Simulation summary

1. the reaction SiCl3CH3* → CH3* + SiCl3* on Mo(110): harmonic transition-state theory on r2SCAN+rVV10//rev-vdW-DF2 (remark: the same calculation in rev-vdW-DF2 missed its lab check on barriers; the path may rise further; only an estimate, as no saddle converged; further bonds break past the saddle) log10(kf/s⁻¹) at 200 °C 10.7, log10(kf/s⁻¹) at 300 °C 10.9, log10(kf/s⁻¹) at 400 °C 11.1, log10 kb (s⁻¹ per site, unit coverages) at 300 °C -4.0, common logarithm of the reaction probability per molecule striking the surface from the gas at 300 °C 0.0
2. cyclo[CCHCHCHCHCH](ads) → CHCHCHCCHCH(ads) on Ru(10-11): harmonic transition-state theory on rev-vdW-DF2 (remark: this method missed its lab check on barriers) log10(kf/s⁻¹) at 200 °C 2.4, log10(kf/s⁻¹) at 300 °C 4.3, log10(kf/s⁻¹) at 400 °C 5.7, log10 kr (s⁻¹) for the reverse reaction at 300 °C 2.9
3. HCHO* → CH2* + O* on C49 TiSi2(021) (Si-terminated, a < c < b setting): harmonic transition-state theory on r2SCAN+rVV10//rev-vdW-DF2 (remark: the same calculation in rev-vdW-DF2 missed its lab check on barriers; the surface itself rearranges) log10(kf/s⁻¹) at 200 °C 6.7, log10(kf/s⁻¹) at 300 °C 7.9, log10(kf/s⁻¹) at 400 °C 8.7
4. *CH2CH(CH2)O + *O → *CH2CH(CH)O + *OH on Ir(111): harmonic transition-state theory on rev-vdW-DF2 (remark: this method missed its lab check on barriers) log10 of the site-normalized forward rate constant in s⁻¹ at unit coverages, 200 °C 0.7, log10 of the site-normalized forward rate constant in s⁻¹ at unit coverages, 300 °C 2.9, log10 of the site-normalized forward rate constant in s⁻¹ at unit coverages, 400 °C 4.4, log10 kb (s⁻¹ per site, unit coverages) at 300 °C 8.6
5. the reaction ring-C6* → chain-C6* on Rh(211), chain-C6: a chain of bare carbon atoms, ring-C6: a ring of bare carbon atoms: harmonic transition-state theory on optB88-vdW//rev-vdW-DF2 (remark: the same calculation in rev-vdW-DF2 missed its lab check on barriers) log10(kf/s⁻¹) at 200 °C 6.6, log10(kf/s⁻¹) at 300 °C 7.8, log10(kf/s⁻¹) at 400 °C 8.7, log10 kr (s⁻¹) for the reverse reaction at 300 °C -4.0
6. SiFCH3(ads) → SiCH3(ads) + F(ads) on Si-terminated NiSi2(111): harmonic transition-state theory on rev-vdW-DF2 (remark: this method missed its lab check on barriers) log10(kf/s⁻¹) at 200 °C 7.0, log10(kf/s⁻¹) at 300 °C 8.0, log10(kf/s⁻¹) at 400 °C 8.6, log10 kb (s⁻¹ per site, unit coverages) at 300 °C 5.7
7. the reaction SiO* → O* + Si* on Co/Si-terminated CoSi(100): harmonic transition-state theory on r2SCAN+rVV10//rev-vdW-DF2 (remark: the same calculation in rev-vdW-DF2 missed its lab check on barriers; the energy of spin polarization is rev-vdW-DF2's; the slab's lower magnetic state isn't used) log10(kf/s⁻¹) at 200 °C 5.7, log10(kf/s⁻¹) at 300 °C 6.9, log10(kf/s⁻¹) at 400 °C 7.8, log10 kb (s⁻¹ per site, unit coverages) at 300 °C 11.8, common logarithm of the reaction probability per molecule striking the surface from the gas at 300 °C 0.0
8. MoO2I* dissociation to MoOI* + O* over the hexagonal MoSi2(10-11) surface with Si termination: harmonic transition-state theory on rev-vdW-DF2 (remark: this method missed its lab check on barriers; no saddle, as the path falls straight to the products) log10(kf/s⁻¹) at 200 °C 3.2, log10(kf/s⁻¹) at 300 °C 4.9, log10(kf/s⁻¹) at 400 °C 6.0, log10 kb (s⁻¹ per site, unit coverages) at 300 °C 4.2